Simulation summary

Pb3CdS2Se2 (R3m) was studied in HSE06 hybrid DFT (remark: without LO-TO splitting), where its highest optical phonon frequency at Γ equals 235 cm⁻¹.

Hg2GaAl (C2/m) was studied in HSE03 (remark: without LO-TO splitting), where its highest optical phonon frequency at Γ equals 224 cm⁻¹.

Within r2SCAN meta-GGA, wolframite-type gallium orthotantalate (ε_biax = -1.2% in the (001) plane) (remark: without LO-TO splitting) is found to have a highest optical phonon frequency at Γ of 858 cm⁻¹.

rock-salt magnesium telluride (ε_biax = +4.5% in the (111) plane) was studied in DFT (PBEsol) (remark: without LO-TO splitting), where its highest optical phonon frequency at Γ equals 124 cm⁻¹. Experimentally, unstrained MgTe (phase not stated) has a zone-centre TO phonon of 235 cm⁻¹ (300 K, Raman spectroscopy).